compound & symmetry & case & method & calculated VBM–CBM gap [eV] \\
\hline
trigonal NbW3S7Se & P3m1 & - & GFN1-xTB (tight binding) & 0.0 \\
rhombohedral HgZn3S3Te & R3m & -1.6% biaxial strain in the (0001) plane & r2SCAN meta-GGA & 0.0 \\